Simulation summary

Calculations on FePtNi6 (P4/mmm) (uniaxial [110] strain of +3%) with optB88-vdW yield a net magnetic moment of 0.84 μB/atom.
With DFT-PBE, we obtain for ordered HfSn0.5Ge0.5O4 (Immm) (biaxial ε∥ = -0.8%, (001) plane) a longest distance from Sn to its first shell of neighbours of 2.113 Å and a strain normal to the (001) plane of 0.205 %.
Calculations on Li2HgGa2As (P3m1) with DFT-PBE yield a density of states within about 0.2 eV of the Fermi level of 0.186 states/eV per atom.
With vdW-DF2, we obtain for InY6Li (P-6m2) a density of states within about 0.2 eV of the Fermi level of 1.561 states/eV per atom, a shear modulus (Hill average) of 17.59 GPa, a Young's modulus (Hill average) of 45.77 GPa, an elastic constant C11 of 62.81 GPa, an elastic constant C12 of 31.99 GPa and an elastic constant C13 of 22.99 GPa.
With rev-vdW-DF2, we obtain for Ga3B3N5P (P-6m2) (cell parameters taken from Al3B3N5P) a mean distance to the nearest neighbour of 1.722 Å and a mean distance from the Ga site to its 3 nearest neighbours of 1.722 Å.
With PBE+U, we obtain for CaAgMnF6 (C2/c) a volume of 15.0 Å³/atom.
With MACE-MPA-0 (machine-learned potential), we obtain for NbSi3C4 (P3m1) a volume of 11.4 Å³/atom.
With r²SCAN+rVV10, we obtain for a 2D sheet of Hf2TaSe6 a work function of 5.00 eV.
Calculations on VTaCSi (R3m) with DFT (r2SCAN) yield a volume of 12.8 Å³/atom.
Calculations on ordered W0.5Mo0.5Co (Cmmm) (cell parameters taken from TaMoCo2) with DFT-PBEsol yield a computed band gap of 0.00 eV.
When unstrained CrPO4 (β, CrVO4 type, Cmcm) is measured, the ordered moment is 2.5 μB (for Cr, neutron diffraction). With DFT (r2SCAN), we obtain for beta-chromium(III) phosphate (Cmcm) (biaxial ε∥ = -3%, (001) plane) (remark: not the ground state) a hole mass (harmonic mean over directions) of 2.422 m_e, a largest spin moment on one atom of 2.862 μB, an energy relative to the unstrained cell of 19.59 meV/atom and a mean in-plane stress, positive in tension of -9.897 GPa.
Calculations on ZrTi2PdSi4 (Pm) (uniaxial [010] strain of +1.5%) with DFT-PBEsol yield a longest distance from Ti to its first shell of neighbours of 2.779 Å and a mean transverse strain of -0.617 %.
Calculations on Si2N2O (Cmc21) (+1.2% uniaxial strain along [100]) with DFT (LDA) yield a hole mass (harmonic mean over directions) of 2.132 m_e, an energy relative to the unstrained cell of 1.386 meV/atom and a uniaxial stress, positive in tension of 3.308 GPa.
With DFT-PBEsol, we obtain for YCuOS (Pmm2) (biaxial ε∥ = +1.6%, (001) plane) a longest distance from S to its first shell of neighbours of 2.352 Å.
With PET-MAD-S 1.6 (machine-learned potential), we obtain for copper indium diselenide (P3m1) (biaxial ε∥ = -1%, (0001) plane) an energy relative to the unstrained cell of 1.846 meV/atom and a mean in-plane stress, positive in tension of -1.227 GPa.
With PBE+D3(BJ), we obtain for HgClI (P-4m2) (+1.5% shear strain between [100] and [001]) a mean electron effective mass of 0.19 m_e.